First-principles data

r2SCAN run on Cl-decorated Σ7(321)/[1̄11] STGB in fcc-Ir, 1.21 solutes per nm² of boundary (remark: this method missed its lab check) finished: segregation energy from its most stable site in bulk Ir (negative if bound) (most stable site) = -2.24 eV